Task: estimate the DFT-r2SCAN result for BeGeF4 (space group P21/m).
Answer: calculated density 3.24 g/cc, ΔE vs. competing phases 38 meV per atom and cohesive energy 4.67 eV/atom